First-principles data

When a surface O atom (bonded to Ga and In, and to Sn of the adsorbate; 0.4 Å below the adsorbate-free surface's top heavy atom) beside the adsorbed product of the step O-Sn(iPr)(NMe2)2* + H2O → O-Sn(iPr)(NMe2)(OH)* + HNMe2 (earlier: Sn(iPr)(NMe2)3 binds at O-H and loses NMe2 as HNMe2) on InGaZnO4 (amorphous, 6.9 surface OH per nm²) (adsorbed at a surface density of 0.86 × 10¹⁴ per cm²) is calculated with r²SCAN+rVV10 (remark: one small patch, and a learned potential made the glass; the surface is metastable, as it has a lower form; the product may have lower forms), the interatomic distance between bonded O and Ga atoms is 1.94 Å, the interatomic distance between bonded O and In atoms is 2.06 Å and the O–Sn bond length to the adsorbate is 2.09 Å.